CsLiCdTe2 (space group #119); PBEsol; hole conductivity effective mass (directional harmonic mean): 0.421 m₀; Voigt–Reuss–Hill shear modulus: 12.44 GPa; E_VRH: 31.00 GPa; C11: 45.21 GPa; C12: 8.12 GPa; C13: 12.31 GPa
Sc3Sb2Te (space group #194), neutral Te-on-Sc antisite defect (next to 6 Sb), supercell size: 48 atoms; PBEsol; density of states N(E) averaged over approximately EF ± 0.4 eV: 0.497 states/eV per atom
MgMnVP2O8F2 (space group P-1), neutral P vacancy, 30-atom cell, from the pure elements; SOGGA (remark: doubtful: it includes the strain energy of another functional's geometry); E_f: 6.79 eV
V9Te7Se (space group #1); MACE-MPA-0 (machine-learned potential); Voigt–Reuss–Hill shear modulus: 29.64 GPa; E_VRH: 73.58 GPa; frequency of the highest optical mode at Γ in the computed cell: 216.1 cm-1; Poisson's ratio (Voigt–Reuss–Hill average): 0.241; longitudinal sound speed in the polycrystalline material: 3.588 km s⁻¹; isotropic aggregate VS: 2.095 km s⁻¹
Y3FeAl3Sn2 (10-10) surface (space group #189), 6.2 Å thick film; mBEEF (remark: doubtful: it includes the strain energy of another functional's geometry); surface energy per unit area: 1.12 J/m2
Nb2MoAl9 (space group #12), Ga substitutional on Al (site 5 of 5), 1-in-27 replacement; r2SCAN (remark: doubtful: the cells may differ in a second way, such as a distortion that only some of them made, so their differences needn't come from the stated change); a-axis length: 9.299 Å; lattice parameter b: 3.854 Å; c-axis lattice parameter: 11.34 Å; mean dopant-site bond length (CN = 12): 2.814 Å; change in average atomic volume: -0.126 %
Hf2IrAl3 (space group #194); r2SCAN; a-axis length: 5.221 Å; c-axis lattice parameter: 8.404 Å
MgIn2Po4 (space group #82), neutral vacant In site (site 2 of 2), 35-atom host supercell, chemical potentials taken from the elemental phases; PBEsol; E_f: 1.94 eV